Calculations on monoclinic Ga<sub>2</sub>HgS<sub>2</sub>Se<sub>2</sub> (C2, #5) (at 2 GPa) with GGA-PBEsol (remark: without LO-TO splitting) yield a highest phonon wavenumber at q = 0 (without LO–TO splitting) of 353 1/cm.
Calculations on orthorhombic AlIn<sub>4</sub>P<sub>4</sub>Sb (Imm2, #44) (+1.5% uniaxial strain along [010]) with HSE (remark: without LO-TO splitting) yield a highest phonon wavenumber at q = 0 (without LO–TO splitting) of 394 1/cm.
With r²SCAN, we obtain for Mg4SSe2Te (R3m) (remark: without LO-TO splitting) a highest phonon wavenumber at q = 0 (without LO–TO splitting) of 375 1/cm.
With PET-OMat-S (machine-learned potential), we obtain for tetragonal Sn<sub>4</sub>CGe<sub>3</sub> (P-4m2, #115) (remark: without LO-TO splitting) a highest phonon wavenumber at q = 0 (without LO–TO splitting) of 411 1/cm.
Calculations on tetragonal AlInGe<sub>2</sub> (P4/mmm, #123) with BEEF-vdW (remark: without LO-TO splitting) yield a highest phonon wavenumber at q = 0 (without LO–TO splitting) of 189 1/cm.
With GGA-PBEsol, we obtain for tetragonal MoWPbSrO<sub>8</sub> (I-4, #82) (on the lattice of BaSrWMoO8) (remark: without LO-TO splitting) a highest phonon wavenumber at q = 0 (without LO–TO splitting) of 899 1/cm.
With HSE, we obtain for cubic RhIrTiMg (F-43m, #216) (remark: without LO-TO splitting) a highest phonon wavenumber at q = 0 (without LO–TO splitting) of 350 1/cm.
With GGA-PBEsol, we obtain for orthorhombic CdMgSSe (Pmm2, #25) (+0.8% biaxial strain in the (010) plane) (remark: without LO-TO splitting) a highest phonon wavenumber at q = 0 (without LO–TO splitting) of 326 1/cm.